First-principles data

With PET-OMat-S (machine-learned potential), we obtain for Ir4P4Se3S in R3, No. 146 an energy of formation of -0.66 eV/atom.
With r2SCAN meta-GGA, we obtain for TiRh2Al5 in Cm, No. 8 (uniaxial strain ε = +1.6% along [001]) a lattice constant a of 18.24 Å, a lattice constant b of 2.933 Å, a lattice constant c of 4.456 Å, a density of 5.417 g/cm³, a mean distance to the nearest neighbour of 2.554 Å and a shortest distance from Ti to its first shell of neighbours of 2.698 Å.
With DFT (PBEsol), we obtain for Fe4PtPdNi2 in Cmmm, No. 65 an energy of formation of -0.07 eV/atom.
Calculations on CsRbPdSi2 in P3m1 with DFT-LDA yield a volume of 39.2 Å³/atom.